hexagonal LuCuGa (P63/mmc, No. 194); r²SCAN; density ρ 9.545 g/cc; mean nearest-neighbor separation 2.642 Å; cell length a 4.272 Å; cell length c 6.785 Å; mean distance between the gallium site and the 10 closest atoms 2.875 Å
hexagonal Hf2In (P63/mmc, No. 194); r²SCAN; density ρ 12.12 g/cc; mean nearest-neighbor separation 2.920 Å; cell length a 4.991 Å; cell length c 5.994 Å; Hf–neighbour distance averaged over the 11 closest atoms 3.152 Å
tetragonal Lu6CoRhNi4 (I4/mmm, No. 139); r²SCAN; density ρ 11.25 g/cc; mean nearest-neighbor separation 2.837 Å; cell length a 4.659 Å; cell length c 19.67 Å; Rh–neighbour distance averaged over the 8 closest atoms 2.859 Å; Co–neighbour distance averaged over the 8 closest atoms 2.859 Å
trigonal SnMoS3Te (P3m1, No. 156), 4 GPa; r2SCAN+D3(BJ); density ρ 5.950 g/cc; mean nearest-neighbor separation 2.589 Å; mean distance between the tin site and the 3 closest atoms 2.491 Å
monoclinic LaCu3Ge (Cm, No. 8); PBEsol; density ρ 7.804 g/cc; mean nearest-neighbor separation 2.545 Å; cell length a 6.023 Å; lattice constant b 6.030 Å; cell length c 5.585 Å; conventional unit-cell parameter β 122.5 degrees
SnS2 (Fd-3m), -1.2% uniaxial strain along [001]; HSE06; density ρ 4.307 g/cc; mean nearest-neighbor separation 2.554 Å; smallest first-neighbour distance of tin 2.554 Å; maximum first-shell bond length around tin 2.570 Å; average transverse strain 0.387 %; vs lab value: unstrained SnS2 (P-3m1): density 4.5 g/cm³ (288 to 298 K)
Zr2InC (R3m); r²SCAN; density ρ 6.974 g/cc; mean nearest-neighbor separation 2.520 Å; cell length a 3.353 Å; cell length c 22.69 Å; mean distance between the zirconium site and the 3 closest atoms 2.300 Å; vs lab value: Zr2InC (P63/mmc): density 7.1 g/cm³ (theoretical density from lattice parameters)
Zr2Ti2PbSn (I4mm); r²SCAN; density ρ 7.854 g/cc; mean nearest-neighbor separation 2.892 Å; cell length a 4.025 Å; cell length c 15.76 Å; mean distance between the tin site and the 9 closest atoms 2.907 Å
tetragonal LaTi2Ni (P4/mmm, No. 123); r²SCAN; density ρ 6.472 g/cc; mean nearest-neighbor separation 2.741 Å; cell length a 3.151 Å; cell length c 7.582 Å; mean distance between the titanium site and the 5 closest atoms 2.623 Å
monoclinic Li2LuBiTe4 (P2/m, No. 10); r²SCAN; density ρ 6.494 g/cc; mean nearest-neighbor separation 3.049 Å; cell length a 7.519 Å; lattice constant b 4.338 Å; cell length c 7.559 Å; conventional unit-cell parameter β 109.6 degrees
monoclinic AlGa3N2PAs (Cm, No. 8); r²SCAN; density ρ 4.876 g/cc; mean nearest-neighbor separation 2.087 Å; cell length a 7.132 Å; lattice constant b 7.086 Å; cell length c 6.128 Å; conventional unit-cell parameter β 125.5 degrees
cubic ScCu4Cd (F-43m, No. 216), under biaxial strain of +1.2% in the (110) plane; r²SCAN; density ρ 7.875 g/cc; mean nearest-neighbor separation 2.606 Å; smallest first-neighbour distance of copper 2.445 Å; maximum first-shell bond length around copper 2.508 Å; strain component in the direction normal to (110) -0.843 %